Computed values

Compound & Space group & System & Method & Remark & Result \\
\hline
LuIr & P63/mmc & +2.4% uniaxial strain along [0001], other dimensions held & MACE-MPA-0 (machine-learned potential) & doubtful: it relaxed to a cell whose proportions differ from the given one's by over 8% & energy relative to the unstrained cell 7.092 meV/atom; uniaxial stress, positive in tension 4.260 GPa \\
Ca4TeSeF4 & Cmmm & biaxially strained by +3% in the (001) plane & optPBE-vdW & - & energy relative to the unstrained cell 9.342 meV/atom; mean in-plane stress, positive in tension 2.707 GPa \\
SnSi2Ge3 & I-4m2 & uniaxial strain ε = +2% along [001] & r2SCAN-L & - & energy relative to the unstrained cell 0.565 meV/atom; uniaxial stress, positive in tension 1.949 GPa \\
Ga3AlPN3 & Pm & -0.8% uniaxial strain along [100] & SevenNet-0 (machine-learned potential) & - & energy relative to the unstrained cell 0.407 meV/atom; uniaxial stress, positive in tension -1.188 GPa \\
vanadium aluminum carbide MAX phase & P63/mmc & biaxially strained by -0.5% in the (11-20) plane & MACE-MPA-0 (machine-learned potential) & - & energy relative to the unstrained cell 0.644 meV/atom; mean in-plane stress, positive in tension -1.711 GPa \\
Ag3Na3Sb2 & R-3m & ε = +2% along [0001], all other strain components zero & r2SCAN meta-GGA & - & energy relative to the unstrained cell 1.426 meV/atom; uniaxial stress, positive in tension 0.860 GPa \\
BiGaO4 & Cmmm & sheared by +4.5% between the [100] and [001] axes & r2SCAN meta-GGA & - & energy relative to the unstrained cell 4.752 meV/atom; shear stress 2.886 GPa \\
In2Ag2SeS3 & C2 & biaxially strained by +1% in the (001) plane & DFT (PBEsol) & - & energy relative to the unstrained cell 0.941 meV/atom; mean in-plane stress, positive in tension 0.612 GPa \\